First-principles data

1. C5 F1 Ti6 (C2/m), N on the C site (site 2 of 3), site fraction 1/20: r²SCAN a-axis lattice constant 5.359 Å, cell length b 9.251 Å, lattice constant c 5.339 Å, mean dopant-site bond length (CN = 6) 2.152 Å, volume change per atom -0.262 %